First-principles data

## SnGeBi4Te8, sheet, +3% uniaxial strain in its plane, at right angles to a shortest lattice vector
HSE06@PBE results
computed electronic band gap: 0.8 eV

## Al$_{4}$HfZrC$_{5}$ (space group R3m)
GGA-PBE results
average volume per atom: 12 Å³ per atom

## CN₂Nb₂W (space group Pm, no. 6)
WC results
remark: doubtful: it includes the strain energy of another functional's geometry
formation energy from the elements: -0.8 eV atom⁻¹

## Sn$_{2}$GeSi$_{5}$ (space group P-42m)
r²SCAN results
isotropic aggregate V$_{S}$: 3.630 km/s
Debye characteristic temperature from elastic data: 415.9 K

## Y2MnO4 (space group Cmce)
PBE+U results
highest spin magnetic moment among all atomic sites: 4.540 μB

## Ge5C3 (space group P3m1), at 8 GPa
r²SCAN results
average volume per atom: 15 Å³ per atom

## NbSiC$_{2}$ (space group R3m)
GGA-PBEsol results
electronic DOS in a window of about ±0.2 eV centered on the Fermi energy: 0.470 states/eV per atom
mean Fermi speed: 3.320 10⁵ m/s

## TiSiO$_{4}$ (space group Cmmm), (001) in-plane biaxial strain of -0.5%
GGA-PBE results
harmonic mean of the directional hole effective masses: 1.815 m_e
ΔE vs. the undeformed cell: 0.600 meV per atom
average in-plane stress (tensile positive): -2.081 GPa

## TiCl$_{3}$ (space group P-31m), constrained to the ZrCl$_{3}$ lattice
vdW-DF-C09 results
DOS at the Fermi level: 0.682 states/eV per atom
DOS spin polarization near E$_{F}$: 100 %
highest spin magnetic moment among all atomic sites: 0.923 μB

## IrMoO4 (space group Cmmm), at 5 GPa
GGA-PBE results
remark: not the ground state
total magnetic moment per atom: 0.2 μ_B/atom

## Ta$_{4}$WHfC$_{6}$ (space group P3m1)
r2SCAN+rVV10 results
electronic DOS in a window of about ±0.4 eV centered on the Fermi energy: 0.299 states/eV per atom

## TeSe$_{5}$ (space group C2), (001) in-plane biaxial strain of -2.4%
PBE+D3(BJ) results
largest Te–ligand distance in the first coordination shell: 2.653 Å
strain perpendicular to the (001) plane: 1.549 %

## 2H-LiNbS$_{2}$ (space group P6$_{3}$/mmc), uniaxially strained by -3.6% along [11-20]
GGA-PBE results
lowest zone-centre optic mode frequency (negative when imaginary): 56.07 cm-1

## W$_{2}$VSi$_{6}$ (space group C2/m)
GGA-PBEsol results
electronic DOS in a window of about ±0.2 eV centered on the Fermi energy: 0.301 states/eV per atom

## VWS2Se2 (space group P-6m2), on the lattice of TaWS2Se2
optB88-vdW results
electronic DOS in a window of about ±0.2 eV centered on the Fermi energy: 0.419 states/eV per atom
DOS spin polarization near E$_{F}$: -50.53 %
highest spin magnetic moment among all atomic sites: 0.727 μB

## Cu$_{5}$Cl$_{4}$Br (space group I4/mmm)
GFN1-xTB (tight binding) results
average volume per atom: 17 Å³ per atom